First-principles data

regular Ga-O bond in the near-interface region of Al2O3 on the (110) surface of In0.5Ga0.5As, 0.0 Å into the amorphous Al2O3 from interface 1, the upper (110) face of In0.5Ga0.5As against Al2O3, total charge 0, reaction: Ga-O + H2 → Ga-H + H-O
functional: HSE06
remark: one path at one site in one model; not checked against measurements
forward barrier: 0.60 eV
reverse barrier: 0.36 eV
reaction energy (final less initial state): 0.24 eV

a regular C-O bond near the interface of SiO2 on 4H-SiC(1-100), 0.4 Å into the amorphous SiO2 from interface 1, total charge 0, reaction: C-O + H2O → C-OH + H-O
functional: r²SCAN+rVV10
remark: one path at one site in one model; may include a change elsewhere in the stack; the reactants have a lower arrangement; not checked against measurements
forward barrier: 1.83 eV

SiO2 on Si(001) (model 3), Si dangling bond (backed by three Si, a centre of the Pb family) near the interface, 0.9 Å into the Si from interface 1, total charge 0, reaction: Si-H + H2O → Si-OH + H2
functional: RPBE
remark: one path at one site in one model; the reactants have a lower arrangement; not checked against measurements
forward barrier: 1.11 eV
reaction energy (final less initial state): -0.58 eV

Si4O5N2/Si(001) interface, Si dangling bond (backed by three Si, a model of the Pb1 centre) near the interface, 1.0 Å into the Si from interface 2, total charge 0, reaction: Si-F → bare Si + F in a nearby bond
functional: RPBE
remark: one path at one site in one model; the bonds that change differ from those named; may include a change elsewhere in the stack; not checked against measurements
forward barrier: 2.20 eV

•Si≡Si3 defect near the HfO2/Si(001) interface, 0.6 Å into the Si from interface 1, the upper (001) face of Si against HfO2, total charge 0, reaction: Si-H → bare Si + H on a nearby anion
functional: HSE06
remark: one path at one site in one model; this method missed its lab check
forward barrier: 0.96 eV
reverse barrier: 0.07 eV
reaction energy (final less initial state): 0.88 eV